First-principles data

SCAN gives Ta2O5 (Cmmm) (ε_biax = -3% in the (001) plane) (remark: doubtful) a CBM effective mass of 0.41 m_e.

PBE gives TiGeO4 (P21/c) (in the SnGeO4 lattice) a CBM effective mass of 1.40 m_e.

r²SCAN gives LiAgF2 (R-3m) a CBM effective mass of 1.08 m_e.

PBE predicts that a 2D slab of ordered Hf0.5Zr0.5S2 (+6% in-plane biaxial strain) (remark: doubtful: the result may have an error that comes from the set-up or the analysis) has a CBM effective mass of 0.62 m_e.

PBE predicts that Sc3InAlN5 (R3m) (+1% uniaxial strain along [1-100]) (remark: doubtful) has a CBM effective mass of 0.47 m_e.

mBJ predicts that Na2TaNbO6 (P4/mmm) (remark: doubtful) has a CBM effective mass of 0.53 m_e.

PBE gives ordered Al0.5Ga0.5N (P3m1) (-0.5% strain applied along the [1-100] axis) a CBM effective mass of 0.23 m_e.

PBE predicts that BaPbZr2O6 (Amm2) (remark: doubtful: the result may have an error that comes from the set-up or the analysis) has a CBM effective mass of 0.62 m_e.